{"compound": "RaNi2Sb2", "space_group": "C2/m", "method": "PBEsol+DMFT at 600 K with a fixed double counting, paramagnetic", "paramagnet's gap by DMFT [eV]": 0.0, "mass enhancement by DMFT": 1.2, "electronic heat capacity coefficient γ by DMFT, per formula unit [mJ/(mol K²)]": 10.1, "largest instantaneous local moment along one axis by DMFT [μB]": 0.97, "paramagnet's largest lasting local moment along one axis by DMFT [μB]": 0.1}